DFT results

Crystal & Space group & System & Method & Remark & Result \\
\hline
polar Pca2₁ phase of ZrO$_{2}$ with 3.12 cat.% Be and compensating vacancies on 1.56% of O sites & - & (001) film, equibiaxial strain +2%, one SQS realization, cell contents Zr$_{31}$BeO$_{63}$ & r2SCAN+rVV10 & - & average polar distortion amplitude per anion, measured from the fluorite positions 0.234 Å \\
Si(001)–SiO$_{2}$ interface & - & O atom (bonded to 2 Si at 1.60 to 1.67 Å with an angle of 156°; 3.5 Å from the defect's centre; 0.4 Å into the amorphous SiO2 from the interface) at a Si dangling bond (backed by three Si) (charge -1; 0.5 Å into the Si from the interface) in a stack & r2SCAN ΔSCF on HSE06 geometries & atoms' shifts narrowly missed their lab check; one small model of the interface & O 1s chemical shift from the average binding energy in the bulk-like region of the amorphous SiO$_{2}$ in the absence of the defect -1.61 eV \\
reaction Ti(N(CH3)2)2Cl2* → Ti(CH3NCH2)(N(CH3)2)Cl2* + H* on Al-terminated Al3Ti(110) precovered with 7.1 CH3 per nm² & - & supercell area of 1.4 nm² & optB88-vdW//rev-vdW-DF2 & the same calculation in rev-vdW-DF2 missed its lab check on clean surfaces' barriers; an adsorbed state may be short-lived; the layer has a lower arrangement that the search missed; the program warned about an electronic state; the search may have missed a lower arrangement of the layer; the layer is metastable & forward activation barrier from the adsorbed reactant 1.88 eV \\
zincblende GaSb & - & gallium–antimony divacancy, charge-state-specific ground-state geometry & HSE06 & not checked against measurements & (0/2-) transition level above the valence band 0.45 eV; pressure coefficient of ε(0/-2) − E$_{V}$ -112 meV/GPa; pressure coefficient of E$_{C}$ − ε(0/-2) 265 meV/GPa \\
Bi$_{3}$SbTe$_{6}$ & R$\bar{3}$m & carbon dopant on a tellurium site, ordered alloy, Wyckoff position 6c with 3 Bi neighbors at an average distance of 3.07 Å, chemical potentials of the pure elements & r2SCAN+rVV10 with HSE06 band edges & a lower state may be missing; not checked against measurements & energy of defect formation with the Fermi level at the gap centre 4.72 eV; thermodynamically stable charge state at E$_{F}$ = E$_{VBM}$ + E$_{g}$/2 -2 e \\
Au & Fm$\bar{3}$m & free-standing (111) nanofilm (thickness 0.71 nm), 3 atomic layers thick, top surface covered by an ordered nitrogen overlayer at 6.8 atoms nm⁻² & PBEsol on rescaled r2SCAN geometries & not checked against measurements & energy of adsorption per nitrogen atom from 1/2 N$_{2}$, negative when bound, neglecting zero-point vibrations 2.45 eV \\
the second transition state in the aqueous cleavage of the Ge-N bond of GeF3-NHGe(OH)3 (a cluster model of the oxidised surface of a nitride of Ge) by HF with H3O⁺ & - & 3 further explicit waters, etchant at 1 mol/L, its parts already together, associative path; at this point: 3 H transfers & B3LYP-D4/C-PCM & - & r(Ge–N_leaving) 1.871 Å; abs(ν$_{imag}$) 459 1/cm \\
tetragonal P4mm PbZr$_{0.5}$Ti$_{0.5}$O$_{3}$(001) ferroelectric capacitor with Ni(001) electrodes under short-circuit boundary conditions & - & 16 cation planes thick, ending in (Zr,Ti)O2 below and PbO above, ordered alloy, fcc Ni strained to fit the film, single domain, polarized toward the top interface & PBEsol with a finer k-mesh on r2SCAN+rVV10 geometries & the same calculation in HSE06 missed its lab check & electron injection barrier at the electrode from which the polarization points away 1.29 eV; E$_{C}$ − E$_{F}$ at the interface that the polarisation points towards 0.89 eV; depth of the valence-band maximum below the electrode Fermi level (P away from the interface) 1.11 eV; hole Schottky barrier height with polarization pointing toward the interface 1.51 eV \\
the second transition state in the aqueous cleavage of the Ti-O bond of Ti(OH)3-OTi(OH)3 (a cluster model of TiO2) by Cl⁻ & - & 3 further explicit waters, etchant at 1 mol/L, a path on which the metal first binds the new group; at this point: Ti-O breaks & B3LYP-D4/C-PCM & - & r(Ti–O_leaving) 3.113 Å; abs(ν$_{imag}$) 48 1/cm \\
the reaction Ni(iPr-amd)2* → Ni(CH3CH(CH3)NC(CH2)NCH(CH3)CH3)(iPr-amd)* + H* on Ni/Si-terminated NiSi(111) precovered with 3.9 CH3 per nm² & - & 1.54 nm² cell, iPr-amd: N,N'-diisopropylacetamidinate & harmonic transition-state theory on optB88-vdW//rev-vdW-DF2 & the same calculation in rev-vdW-DF2 missed its lab check on clean surfaces' barriers; the surface itself rearranges; the layer rearranges into a higher form than its reference, and a lower one may exist; may be too fast, as any rise to the separated fragments isn't counted & log10 of the probability of reaction per impinging gas molecule at 300 °C, provided the layer does not block it -11.7 \\
cobalt silicide (CoSi) & P2$_{1}$3 & random substitution of silicon by boron, defect concentration 6% on the Si sublattice, 3.1 per 100 sites overall, FM starting configuration & PBEsol & - & typical nearest-neighbour B–B separation 3.59 Å; typical d$_{NN}$(B→Si) 2.62 Å; typical d$_{NN}$(B→Co) 2.16 Å; typical nearest-neighbour Si–Si separation 2.69 Å; typical d$_{NN}$(Si→Co) 2.28 Å; typical nearest-neighbour Co–Co separation 2.67 Å \\
interstitial H at the coincidence interface of tetragonal MoSi2(110) with N-terminated WC-type TaN(0001) & - & one solute atom per 0.71 nm², matched at 4:9 surface cells, rotated by 0.1°, TaN strained by 2.8% and 2.5% & r2SCAN & not checked against measurements; an idealized interface, with no sites tried inside the TaN; the fracture surfaces are metastable; the host has moments that may be an artifact & free surface segregation energy, bulk MoSi$_{2}$ interstitial site → MoSi$_{2}$ fracture surface (negative when surface-bound) -2.35 eV \\
gas-phase WOF$_{4}$ + CH$_{3}$C(O)OH ⟶ WO(CH$_{3}$C(O)O)F$_{3}$ + HF & - & - & ωB97M-V//ωB97X-D3(BJ) & this method missed its lab check on transition metals' reaction enthalpies & Δ$_{r}$H(298 K) 0.8 kJ mol⁻¹; Gibbs free energy of reaction at 100 °C and 1 bar 11.5 kJ mol⁻¹; Gibbs free energy of reaction at 200 °C and 1 bar 14.2 kJ mol⁻¹; Gibbs free energy of reaction at 300 °C and 1 bar 16.8 kJ mol⁻¹; Gibbs free energy of reaction at 400 °C and 1 bar 19.3 kJ mol⁻¹ \\
bare (10$\bar{1}$0)-oriented AlN surface & - & ordered monolayer of the carboxylic acid C13H10O2 (R-COOH → RCOO* + H*, R = biphenyl-4-yl, H* on a surface anion), coverage 2.59 molecules nm⁻², 2 per surface cell & r2SCAN+rVV10 on rev-vdW-DF2 geometries & not checked against measurements & reaction energy per molecule relative to the uncoated surface and gas-phase molecules (negative = favorable) -5.44 eV \\
aqueous-phase Si–Br bond breaking induced by the HF$_{2}$⁻ ion in Si(SiH$_{3}$)$_{3}$–Br (model cluster for halogen-etched silicon) & - & explicit solvation by 6 further H2O, 1 mol dm⁻³ etchant, by an associative mechanism & ωB97M-V/SMD//B3LYP-D4 & this method missed its lab check & overall free-energy barrier ΔG‡ (25 °C, largest climb from the reactants or any earlier minimum) 20.9 kJ mol⁻¹; log10 k (Eyring, per bond, k in s⁻¹, 25 °C, 1 M etchant) 9.1; log_10 of the per-bond second-order Eyring rate constant (M⁻¹ s⁻¹) at 25 °C in the dilute limit 9.1 \\
P21/c HfO$_{2}$ with 3.12% of the cations replaced by Al and 3.12% by P & - & zero external stress, random alloy modelled by one Hf$_{30}$AlPO$_{64}$ SQS & r2SCAN & not checked against measurements; a more distorted form of the stress-free polar phase is lower & ΔE relative to the polar Pca2_1 phase -60.9 meV per formula unit \\
Ga$_{2}$O$_{3}$ (amorphous) & - & O atom (bonded to 3 Ga; 3.81 Å from the defect) at interstitial H (charge +1; as a hydroxyl; nearest metals Ga at 2.4 Å, Ga at 2.4 Å, Ga at 2.5 Å, Ga at 2.5 Å and Ga at 2.6 Å) & r2SCAN & such values missed their lab check; a learned potential made the glass & nuclear quadrupole coupling constant C_Q of ¹⁷O 5.84 MHz; η (EFG) 0.38 \\
gas-phase dissociation Co(NH2)(cod) → Co(cod) + NH2 & - & cod: 1,5-cyclooctadiene & r2SCAN-D4//ωB97X-D3(BJ) & not checked against measurements & BDE at 0 K 3.05 eV \\
Pt adatom defect in free-standing monolayer InSe & - & - & HSE06 & a charge is only barely stable; such values missed their lab check & (1+/0) donor level above the valence band 0.13 eV; (1+/0) donor level below the conduction band 2.14 eV; (+1/0) charge transition level relative to the vacuum level -6.30 eV \\
amorphous InGaZnO4 & - & Ga atom (bonded to 4 O; 3.79 Å from the defect) at an O vacancy with one H 3.5 Å away (charge -1; as H on metal; the missing O was bonded to 3 In and 1 Zn; the metals nearest to the vacant site are Zn at 1.5 Å, Zn at 1.7 Å, Zn at 1.8 Å, Zn at 2.4 Å and Zn at 3.2 Å) & LAK on r2SCAN geometries & such values missed their lab check; a learned potential made the glass; metals trap two of the electrons, and in HSE06 such forms are almost never as stable as charge +1; includes a lasting rearrangement of the glass & ⁷¹Ga QCC (C_Q) 10.7 MHz \\
amorphous oxide of Ga and Zn in the atomic ratio 1:2 & - & Ga atom (bonded to 4 O; 3.44 Å from the defect) at interstitial H (charge -1; as H on metal; nearest metals Ga at 1.6 Å, Ga at 2.4 Å, Zn at 3.0 Å, Zn at 3.2 Å and Zn at 3.3 Å) & r2SCAN & not checked against measurements; a learned potential made the glass; usually not the lowest form at this charge; includes a lasting rearrangement of the glass; without the cell's charged background, about 0.2 eV higher per unit of positive charge; with the core hole its sign may differ & Ga 1s XPS binding energy shift (initial-state approximation) referenced to the mean of all Ga sites in the defect-free film 0.30 eV; initial-state Ga 1s core-level binding energy shift relative to the same atom in the defect-free structure 0.07 eV \\
reaction HI* → H* + I* on Ru(0001) precovered with 1.9 (MeCp) per nm² & - & supercell area of 1.59 nm² & optB88-vdW//rev-vdW-DF2 & not checked against measurements & reaction energy for separately adsorbed reactants and products -2.34 eV \\
rocksalt MgO & - & vacancy on the oxygen sublattice, total magnetization (μB): 1 for q = +1, 0 for q = 0 & HISS & such barriers missed their lab check, and real ones can be far lower & classical electron trapping barrier from configuration-coordinate potential energy curves, defect charge +1 before capture 0.88 eV; ΔE$_{b}$ for e⁻ capture (Marcus), initial charge state +1 0.78 eV; classical barrier for hole capture at charge state 0 (configuration-coordinate diagram) 2.07 eV; ΔE$_{b}$ for h⁺ capture (Marcus), initial charge state 0 2.02 eV \\
bare GaN(10-10) & - & surface Ga atom (bonded to 4 N, and to Al of the adsorbate; 1.1 Å below the adsorbate-free surface's top heavy atom) beside reacted AlMe2(OiPr) (split into C4H10AlO (on Ga and N) and CH3 (on Ga)), coverage 1.01 per nm² & r2SCAN ΔSCF on r2SCAN+rVV10 geometries & its lab check passed, but had no case like this; its calibration, in a metal, may not carry over; other products may be lower & Ga 2p3/2 core ionization energy (relative to the vacuum level of the surface with no adsorbate, calibrated using one experimental peak) 1121.75 eV \\
HCl adsorbed on (110)-oriented, Al/Ir-terminated IrAl after prior adsorption of 7.8 Cl atoms per nm² & - & supercell area of 1.02 nm² & rev-vdW-DF2 & - & net atoms-in-molecules (AIM) charge of the adsorbate -0.01 e; adsorption-induced work function shift Δφ 0.35 eV; largest harmonic frequency of the adsorbed species 2740 1/cm \\
otherwise H-covered Si0.75Ge0.25(001)-2×1 & - & band of the umbrella of SiH3 bonded to Si (2 modes per cell) at the reacting site after the step Si2H6(g) → SiH3* + SiH3* (at the two atoms of one dimer (bare Si and bare Si)), 2.4 nm² cell & PBEsol & the product may have lower forms & harmonic vibrational frequency (intensity-weighted average) 804 1/cm \\
the reaction Cu(dmap)2* → Cu(CH3N(CH3)CH2C(CH3)O)(dmap)* + H* on Al-terminated θ-CuAl2(001) precovered with 2.7 C2H5 per nm² & - & 1.83 nm² cell, dmap: 1-dimethylamino-2-propoxide & rev-vdW-DF2 & this method missed its lab check on clean surfaces' barriers; further bonds break past the saddle & transition-state energy referenced to the vapor-phase reactant -3.20 eV \\
W & Im-3m & Be migration by the vacancy mechanism, on W's site, paired with a vacancy of W & RPBE on r2SCAN geometries & the same calculation in r2SCAN missed its lab check on differences between solutes & intrinsic diffusion activation energy (equilibrium vacancies) 4.87 eV; extrinsic diffusion activation energy (fixed vacancy concentration) 1.63 eV \\
cubic Y$_{2}$O$_{3}$ & - & complex formed by an aluminum dopant on an yttrium site and a nitrogen dopant on an oxygen site, charge-state-specific ground-state geometry & HSE06 & not checked against measurements & ΔE$_{f}$ (q = -1, E$_{F}$ = E$_{VBM}$) at a hydrostatic volume change ΔV/V$_{0}$ = -1.5% -140 meV; ΔE$_{f}$ (q = -1, E$_{F}$ = E$_{VBM}$) at a hydrostatic volume change ΔV/V$_{0}$ = +1.5% 131 meV; formation energy relative to the unstrained crystal at -2% biaxial strain in the (001) plane, most stable orientation, defect charge -1, Fermi energy at the valence band edge -275 meV; formation energy relative to the unstrained crystal at +2% biaxial strain in the (001) plane, most stable orientation, defect charge -1, Fermi energy at the valence band edge 35 meV; formation enthalpy change of the defect in charge state -1 with uniaxial loading along [110] to -1% strain, preferred orientation, Fermi energy at the valence-band edge -56 meV; formation enthalpy change of the defect in charge state -1 with uniaxial loading along [110] to +1% strain, preferred orientation, Fermi energy at the valence-band edge -8 meV \\
InAlP$_{2}$, P-4m2 phase, with 3.12% of P replaced by Te (6.8 × 10^20 cm^-3) & - & ordered alloy supercell, periodic charge-neutral doping, pristine r2SCAN lattice constants, SOC not included & TASK on r2SCAN geometries & the same calculation in HSE06 missed its lab check & rigid-band optical mass m*$_{opt}$ along c of the undoped crystal at matched electron density 0.373 m_e; Drude effective mass transverse to the c axis of the dopant-free host with the same number of electrons in rigid bands 0.539 m_e \\
an As vacancy with added F near the interface of Al2O3 on cation-terminated In0.5Ga0.5As(001) & - & 2.0 Å into the In0.5Ga0.5As from interface 1, the upper cation-terminated (001) face of In0.5Ga0.5As against Al2O3 & TASK & one site in one model; one charge is only metastable; the same calculation in HSE06 missed its lab check & thermodynamic charge-state transition energy (0/-1) from the valence band top of In$_{0.5}$Ga$_{0.5}$As 1.33 eV; thermodynamic charge-state transition energy (0/-2) from the valence band top of In$_{0.5}$Ga$_{0.5}$As 1.12 eV; thermodynamic charge-state transition energy (-1/-2) from the valence band top of In$_{0.5}$Ga$_{0.5}$As 0.91 eV \\
zinc blende AlN co-doped with 12.5% Mg and 12.5% Ge on the cation sites & - & zero external stress, random alloy modelled by one Al$_{36}$Mg$_{6}$Ge$_{6}$N$_{48}$ SQS & PBEsol & not checked against measurements & unit-cell parameter a 4.422 Å \\